Calculated properties

| Formula | Space group | Case | Functional | Remark | Result |
|---|---|---|---|---|---|
| face-centered cubic platinum | - | substitutional Mo | RPBE | the same calculation in PBEsol missed its lab check | Ω_rel -0.6 Å3; slope of the defect formation energy versus biaxial strain in the (111) plane (tensile positive) 7 meV/%; formation energy change per unit tensile strain under [100] uniaxial stress 2 meV/% |
| interstitial H in amorphous In-Ga-Zn oxide (In:Ga:Zn = 3:2:1) | - | charge +1, as a hydroxyl whose O is bonded to Zn at 1.93 Å, Zn at 1.94 Å, with the next O 1.74 Å from H | DFT (r2SCAN) | a learned potential made the glass; this method's wavenumbers just missed their lab check | ω(O-H), harmonic stretch 3322 cm⁻¹; d_O-H 0.983 Å; Bader charge on H 0.61 e |
| RuCl₂(CO)₃ adspecies on the Al termination of RuAl(100) | - | - | RPBE//rev-vdW-DF2 | the same calculation in rev-vdW-DF2 missed its lab check; some starts fell apart, so it may be short-lived | adsorption energy E_ads (negative = bound) -3.24 eV; formation energy with Ru(s), CH₄(g), H₂O(g), HCl(g) and H₂(g) as reference species 2.86 eV |
| gas-phase dissociative ionization e⁻ + Hf(SiMe3)(OMe)3 → Hf(OMe)3 + SiMe3⁺ + 2 e⁻ | - | - | r²SCAN-D4//ωB97X-D3(BJ) | not checked against measurements | thermochemical onset at 0 K 8.87 eV |
| gas-phase dissociative electron attachment e⁻ + InH2(SMe) → InH2⁻ + SMe | - | - | r²SCAN-D4//ωB97X-D3(BJ) | not checked against measurements | thermochemical onset at 0 K 1.68 eV |
| pristine Mo(110) | - | reaction MoO2Cl2 → MoO2Cl* + Cl* at a full inhibitor layer of acetylacetone (enol) (bound by Hacac → C5H7O2* + ½ H2; 3.3 per nm²), less one molecule per cell,, slab cell with a surface area of 1.54 nm² | rev-vdW-DF2//r²SCAN+rVV10 | not checked against measurements; from a constrained structure, not a true saddle; its electronic state is in doubt | apparent barrier (transition state vs. separated reactants) -2.19 eV; energy barrier with respect to the adsorbed state 0.62 eV |
| reaction Sc(CH3NC(CH3)NCH2)(Me-amd)* → Sc(Me-amd)* + CH3NC(CH3)NCH2* on Al/Sc-terminated Al3Sc(111) | - | Me-amd: N,N'-dimethylacetamidinate | optB88-vdW//rev-vdW-DF2 | this method puts whole depositions too far uphill | energy of reaction with all species adsorbed separately 0.55 eV |
| Ga₂O₃ with an amorphous structure | - | Ga atom (with a share of the trapped electrons; neighbours O at 1.90, 1.93, 2.05 and 2.19 Å; nearest metal Ga at 2.36 Å; 1.92 Å from the defect) at an O vacancy holding one H (charge -1; as H on metal; the missing O was bonded to 3 Ga; nearest metals Ga at 1.7 Å, Ga at 1.9 Å, Ga at 2.2 Å, Ga at 2.7 Å and Ga at 3.2 Å) | DFT (r2SCAN) | a learned potential made the glass; metals trap two of the electrons, and in HSE06 such forms are almost never as stable as charge +1 | change in s-orbital occupation in the atomic sphere relative to the same atom in the defect-free structure 0.13 |
| amorphous InGaZnO₄ generated with a cooling rate of 3 K/ps | - | Zn atom (with a share of the trapped electrons; neighbours O at 1.97, 2.04 and 2.16 Å; nearest metal Ga at 2.49 Å; 1.88 Å from the defect) at an O vacancy (charge 0; the missing O was bonded to 1 In, 1 Ga and 2 Zn; nearest metals Ga at 1.6 Å, Zn at 1.9 Å, Zn at 2.5 Å, In at 2.5 Å and Ga at 3.5 Å) | LAK on r²SCAN geometries | such values missed their lab check; a learned potential made the glass | QCC C_Q for Zn-67 -15.8 MHz; EFG asymmetry parameter η 0.87 |
| Hf2PbC | P63/mmc | - | DFT (r2SCAN) | not checked against measurements | aa component of the squared intraband plasma frequency, (ħω_p,aa)² 38.3 eV²; c-axis Drude plasma energy squared 8.84 eV² |
| Co(CO)₃(NO) adsorbed on the bare (111) facet of Ir | - | coverage 0.98 per nm², reacted: split into CoC2NO3 (on Ir) and CO (on Ir), 1 Co-C bond opened | vdW-DF2 | the same calculation in r2SCAN+rVV10 missed its lab check; other products may be lower | reactive adsorption energy E_ads vs. gas-phase adsorbate (more negative = stronger binding) -2.40 eV |
| the gas-phase ion-pair formation e⁻ + Zn(iPr) → Zn⁺ + iPr⁻ + e⁻ | - | - | CCSD(T)//ωB97X-D3(BJ) | not checked against measurements | thermochemical onset at 0 K 10.03 eV |
| 2×1 reconstruction of the clean Ge(001) surface | - | reaction SiH4(g) → SiH3* + H* (dissociative adsorption; SiH3 goes to the Ge atom and H to the Ga atom) at the two atoms of one dimer (bare Ge and bare Ga), lateral cell area of 2.56 nm² | rev-vdW-DF2//r²SCAN+rVV10 | r2SCAN+rVV10 missed its lab check on barriers | activation energy with respect to the adsorbed reactant 0.80 eV; apparent activation energy (TS relative to the separated reactants) 0.55 eV; reverse barrier 1.25 eV; maximum uphill energy along the reaction pathway, from any state to any later one 0.80 eV |
| the gas-phase reaction Sn(tBu)(NMe2)3 + HF → Sn(tBu)F(NMe2)2 + HNMe2 | - | - | CCSD(T)//PBE0-D3(BJ) | not checked against measurements; the reactants first form a complex; the barrier from the reactants' complex may be much higher | ΔH‡ (298 K), one step, relative to separated reactants -56.2 kJ mol⁻¹ |
| Si₀.₇₅Ge₀.₂₅(001)-2×1 with co-adsorbed H on surrounding sites | - | reaction Cl* + H* → HCl(g) (recombinative desorption) at neighbouring atoms of two dimers in one row (Si-Cl and Si-H), lateral cell area of 2.41 nm² | transition-state theory on RPBE//r²SCAN+rVV10 | r2SCAN+rVV10 missed its lab check on barriers; a lower path may exist; one random arrangement of the alloy; the saddle may be that of another motion | log k (base 10, s⁻¹), 400 °C -7.0; log k (base 10, s⁻¹), 600 °C -2.0; log k (base 10, s⁻¹), 800 °C 1.1; log k (base 10, s⁻¹), 1000 °C 3.3 |
| amorphous In-Ga-Zn oxide (In:Ga:Zn = 1:3:2) | - | O atom (of those within 4 Å) whose 1s level changes most at an O vacancy holding one H (charge +1) | HSE06 ΔSCF on r²SCAN geometries | not checked against measurements; a learned potential made the glass | intersite spread in the chemical shift of the O 1s photoelectron binding energy (1σ, 17 sites) 0.47 eV |
| gas-phase dissociative electron attachment e⁻ + NsBu2 → CH3CHNCH(CH3)CH2CH3 + C2H5⁻ | - | parent molecule: di-sec-butylaminyl radical | ωB97M-V//ωB97X-D3(BJ) | not checked against measurements | thermochemical onset at 0 K 1.01 eV |
| Si0.5Ge0.5(100), with OH on each dimer's Si and H on its Ge, on alternate sides of the row, after replacing 1.6 OH per nm² by Cl | - | reaction OH(surface) + 1/2 Cl2(g) → Cl(surface) + 1/2 O2(g) + 1/2 H2(g), 1.23 nm² cell | r²SCAN+rVV10 | this method missed its lab check on metals; one random arrangement of the alloy | mean reaction energy between zero coverage and this coverage 1.29 eV |
| 4H-silicon carbide | P6₃mc, #186 | interstitial Si, 4H, q = +4, point group C3v | RPBE at r²SCAN's lattice | - | average distance between the defect Si atom and 4 neighboring C atoms 1.832 Å |
| ZB gallium(III) arsenide | - | diffusion of As-site N via As vacancies, path: the lowest for long-range travel, charge +1 | DFT (r2SCAN) | a rival form or path lies close; this method missed its lab check | diffusion barrier at -1.5% volume change under isotropic (hydrostatic) strain 2.733 eV; diffusion barrier at +1.5% volume change under isotropic (hydrostatic) strain 2.607 eV; minimum hopping barrier among orientations at ε_biaxial = -2% in the (001) plane 2.819 eV; migration energy at -1% strain under uniaxial stress along [110], most favorable orientation 2.706 eV; migration energy at +1% strain under uniaxial stress along [110], most favorable orientation 2.637 eV |
| rutile TiO2 with 5 Ge for Ti in 8 formula units | - | one quasi-random cell, stress-free | r²SCAN+rVV10 | not checked against measurements | formation energy ΔE_f with respect to 0.375 TiO₂ + 0.625 GeO₂, both in the rutile structure 73.4 meV per formula unit |
| In3AlAs4 | P-43m | Zn on In's site, an ordered alloy, with the pure elements as reservoirs | hybrid DFT (HSE06) | not checked against measurements | defect formation energy with E_F halfway between the VBM and CBM 0.44 eV; most stable charge state with the Fermi level at midgap -1 e; defect formation energy of the -1 charge state for E_F at the valence band edge 0.96 eV |
| single Fe atom on freestanding 1T-PtS₂ monolayer with one S vacancy in the top S layer | - | binding site reached from above the sheet | r²SCAN+rVV10 | this method missed its lab check | z coordinate relative to the sheet's mid-plane 1.25 Å |
| gas-phase dissociative electron attachment e⁻ + C2HF3 → CF2=CH⁻ + F | - | parent molecule: trifluoroethylene | B2GP-PLYP-D3(BJ)//ωB97X-D3(BJ) | not checked against measurements | thermochemical onset at 0 K 3.20 eV |
| free pair of neutral oxygen and arsenic atoms | - | lowest potential curve found, separated-atom asymptote set to zero | scalar-relativistic ωB97M-V | not checked against measurements | interaction potential at an internuclear distance of 0.45 Å 733.7 eV; interaction potential at an internuclear distance of 0.5 Å 536.1 eV; interaction potential at an internuclear distance of 0.6 Å 304.8 eV; interaction potential at an internuclear distance of 0.7 Å 183.3 eV; interaction potential at an internuclear distance of 0.8 Å 110.2 eV; interaction potential at an internuclear distance of 0.9 Å 62.76 eV |
| dissociation of adsorbed H₂O into adsorbed OH and H on Ru(0001) at an EtCp precoverage of 1.9 nm⁻² | - | lateral cell area: 1.59 nm² | r²SCAN+rVV10//rev-vdW-DF2 | the same calculation in rev-vdW-DF2 missed its lab check on clean surfaces' barriers | E_a from the adsorbed reactant 0.63 eV; reverse barrier referenced to the products adsorbed separately 1.26 eV |
| perovskite SrTiO₃ with 1 Zn substituting for Ti and 1 O vacancy per 8 formula units | - | minimum-energy configuration among those sampled, fully optimized, P1 symmetry, a ≤ b ≤ c in pseudocubic notation | r²SCAN+rVV10 | not checked against measurements; the cell is polar, so this may be a frozen ferroelectric's response; its symmetry isn't settled; omits the quantum motion that keeps real SrTiO3 non-polar; includes local shifts around the defects | ionic polarization calculated from formal charges 4.8 μC cm⁻² |
| the product complex of the gas-phase protolysis Pt(acac)2 + HI → Pt(acac)I + Hacac | - | singlet; Hacac: acetylacetone (enol), acac: acetylacetonate | PBE0-D3(BJ)//ωB97X-D3(BJ) | not checked against measurements | 298 K enthalpy referenced to the isolated reactants -74.5 kJ mol⁻¹ |
| free pair of neutral silicon and antimony atoms | - | screened-to-unscreened ratio of the internuclear potential, for the lowest state found | scalar-relativistic r²SCAN | not checked against measurements; the basis may hold a barely bound electron too tightly | Coulomb screening factor for atoms 0.4 Å apart 0.0971 |
| interfacial Ag in the Mo(110)/Al₂O₃(0001) coincidence interface (alpha polymorph of Al₂O₃, Al-terminated) | - | one solute per 0.77 nm² of interface, lattice-matched at 11:4 surface cells with a 7.1° twist, mismatch strain of 2.4% and -3.9% taken up by Al₂O₃ | DFT (PBEsol) | the same calculation in r2SCAN missed its lab check; an idealized interface, with no sites tried inside the Al2O3; the cell's two interfaces act on each other across the thin layer | effect of solute on work of separation, per solute atom, Rice-Wang (positive = cohesion-enhancing, negative = embrittling), Mo-side fracture surface carrying the solute -1.41 eV |
| bulk LaF3 | P-3c1 | etch reaction LaF3(s) + 3 HNMe2(g) → La(NMe2)3(g) + 3 HF(g) | rev-vdW-DF2//r²SCAN+rVV10 | only r2SCAN+rVV10 has a lab check's verdict | ΔE_rxn per atom removed (overall reaction) 8.38 eV |
| α-cristobalite SiO2(101) with 4.9 single silanols per nm² | - | reaction O-H* + TiBr4 → O-TiBr3* + HBr (first ligand exchange), 1.63 nm² cell | transition-state theory on HSE06-D3(BJ)//r²SCAN+rVV10 | r2SCAN+rVV10 missed its lab check on barriers | log10(k_f/s⁻¹) at 300 °C starting from the adsorbed pre-reaction complex 7.2; log10(k_f/s⁻¹) at 400 °C starting from the adsorbed pre-reaction complex 7.9 |